Calculated properties

Task: estimate the detailed balance with unit sticking on r2SCAN+rVV10//rev-vdW-DF2 result for the AlHCl2/Ni(111) adsorption system (remark: the same calculation in rev-vdW-DF2 missed its lab check on binding energies; some starts fell apart, so it may be short-lived).
Answer: desorption rate constant at 200 °C, log10(k/s⁻¹) -5.6, desorption rate constant at 300 °C, log10(k/s⁻¹) -1.8 and desorption rate constant at 400 °C, log10(k/s⁻¹) 0.8

Task: estimate the BEEF-vdW on rescaled rev-vdW-DF2 geometries result for Ge substituting for one Ta atom at a depth of 2.2 Å in Ta(110) (remark: the same calculation in rev-vdW-DF2 missed its lab check on pure metals).
Answer: energy to replace one tantalum atom with germanium using the elemental solids as reservoirs 0.11 eV and E_segr from a like site at 4.6 Å depth to this site (negative if exothermic) 0.36 eV

Q: What does DD-r2SCAN give for substitutional carbon on the oxygen site (C_O) in α-quartz SiO2 (P3_221) (most favourable atomic arrangement for each defect charge) (remark: the supercell may bias an open shell's anisotropy; not checked against measurements)?
A: The lowest principal elastic dipole moment at charge 0 (positive sign: defect expands the lattice) is -0.4 eV, the middle principal value of the elastic dipole tensor P_ij at q = 0 (positive = expands the crystal) is 1.1 eV and the P_1 in the 0 charge state (elastic dipole principal values ordered P_1 ≥ P_2 ≥ P_3, positive for dilatation of the crystal) is 7.3 eV.

Q: What does scalar-relativistic r2SCAN give for a pair of neutral N and Au atoms in vacuum (projectile: Au, target: N at rest, energy: lab frame, scattering: classical, potential: repulsive part, state: lowest found) (remark: not checked against measurements)?
A: The stopping cross section due to elastic nuclear collisions at 1506 eV is 529 eV Å², the stopping cross section due to elastic nuclear collisions at 4519 eV is 976 eV Å², the stopping cross section due to elastic nuclear collisions at 15062 eV is 1700 eV Å² and the stopping cross section due to elastic nuclear collisions at 45186 eV is 2430 eV Å².

Task: estimate the HSE06 on r2SCAN geometries result for an In atom (bonded to 5 O and 1 H; to 6 O without the defect; 2.06 Å from the defect) (the lower in coupling of 2 such) at an O vacancy holding two H (charge 0; as two H on metals; the missing O was bonded to 3 In and 1 Ga; nearest metals Ga at 1.7 Å, In at 2.1 Å, In at 2.3 Å, In at 2.6 Å and Zn at 3.4 Å) in a-InGaZnO4 (remark: such values missed their lab check, which had only other elements; a learned potential made the glass).
Answer: indium-115 quadrupolar coupling C_Q 90 MHz

Q: What does HSE06 ΔSCF on r2SCAN geometries give for an O atom (neighbours Ga at 1.84 Å (which has 4 O), Ga at 1.86 Å (4 O), Zn at 2.02 Å (4 O)) in a-GaZnO (Ga:Zn = 1:1) (defect-free quenched configuration #2) (remark: not checked against measurements; a learned potential made the glass)?
A: The ΔE_B(O 1s) with respect to the pristine-film O average is 0.24 eV.

Q: What does r2SCAN on r2SCAN+rVV10 geometries give for an isolated slab of 10 cation layers cleaved from bulk brookite TiO2 parallel to (100) (indices in the a, b, c = 9.2, 5.4, 5.1 Å setting, adsorbate-free) (remark: not checked against measurements; these methods wrongly put other TiO2 phases below rutile)?
A: The relative energy with respect to the bulk rutile phase (P42/mnm) is 172.0 meV per cation and the excess energy of the underlying bulk polymorph over bulk rutile (P42/mnm) is -28.7 meV per cation.

Q: What does PBE0-D3(BJ) give for the gas-phase reaction ScCl3(OMe2) → ScCl3 + Me2O (remark: not checked against measurements)?
A: The bond dissociation enthalpy at 298 K is 138.6 kJ mol⁻¹ and the ΔS of reaction at T = 298 K and p = 1 bar is 144 J/(mol K).